DFT results

According to r2SCAN, BaAgAu2 [R-3m, #166] has an imaginary part of the dielectric constant due to interband transitions at 3 eV of 8.0 and an imaginary part of the dielectric constant due to interband transitions at 5 eV of 5.5.

According to r2SCAN+rVV10, the 237Np Mössbauer effect in Tl2MnNpTe4 [P2/m, #10] has a chemical isomer shift of neptunium with respect to NpAl2 of 6 mm/s.

According to r2SCAN, Ba3LaB24 [P4/mmm, #123] has an unscreened plasma frequency of 2.77 eV, a root-mean-square Fermi velocity of 7.86 ×10⁵ m/s, a ρλ of 51.3 ×10⁻¹⁶ Ω m², a minimum plasma energy ħω_p of 1.69 eV, a maximum plasma frequency of 3.17 eV and a resistivity × MFP along the best axis of 39.8 ×10⁻¹⁶ Ω m².

At the r2SCAN level, ZrRhPd [Cm, #8] shows a mean atoms-in-molecules (AIM) basin volume for Zr of 12.7 Å³, a mean atoms-in-molecules (AIM) basin volume for Rh of 18.9 Å³ and a mean atoms-in-molecules (AIM) basin volume for Pd of 17.8 Å³.